Computed values

## Pt(CH2CHCH2)2/SiH3Cl thermal ALD process for PtSi on Si-terminated PtSi(011) (b < a < c), doses: 10 Pa for 2 s then 100 Pa for 10 s, with 5 s purges
a mean-field microkinetic model on r2SCAN+rVV10//rev-vdW-DF2 (worse than guessing on published processes) results
remark: this model missed its lab check; growth from the precursor alone may be false; the model has no sink for the precursor's carbon, so any that stays limits growth; some by-products' volatility is assumed; saturation is unsure, as dense layers rebuild the surface; no growth of PtSi; that may be false, as this functional puts deposition too far uphill
net Pt growth per cycle (100 °C): 0.00 atoms/nm²
net Si growth per cycle (100 °C): 0.00 atoms/nm²